Formula; Symmetry; Case; Method; Computed minimum direct band gap [eV]; measured
Sc2Se3 (scandium(III) selenide); Fddd, No. 70; -1% (001) biaxial strain; DFT (LDA); 0.473; unstrained Sc2Se3 (Fddd): band gap 2.13 eV